{"formula": "Pt3NiAl4", "sg": "P4/mmm", "case": "neutral Pt vacancy (14-fold site), 32-atom cell", "xc": "r2SCAN meta-GGA", "mean outward displacement of first-shell atoms from the defect site [Å]": -0.057, "maximum host-atom displacement Δr_max [Å]": 0.174}
{"formula": "B3 Co1 Fe1 Ni1", "sg": "Cm", "case": "neutral boron monovacancy (V_B) (site 4 of 6), 36-atom simulation cell", "xc": "r2SCAN meta-GGA", "remark": "doubtful", "mean outward displacement of first-shell atoms from the defect site [Å]": -0.011, "maximum host-atom displacement Δr_max [Å]": 0.062}
{"formula": "Hf2Zr2S5Te3", "sg": "P1", "case": "neutral Te-on-S antisite (site 4 of 5), 24-atom cell", "xc": "r²SCAN+D3(BJ)", "mean outward displacement of first-shell atoms from the defect site [Å]": 0.089, "maximum host-atom displacement Δr_max [Å]": 0.116}
{"formula": "BaClBr", "sg": "Pnma", "case": "neutral Ba vacancy, 24-atom cell", "xc": "HSE06 hybrid DFT", "mean outward displacement of first-shell atoms from the defect site [Å]": -0.032, "maximum host-atom displacement Δr_max [Å]": 2.437}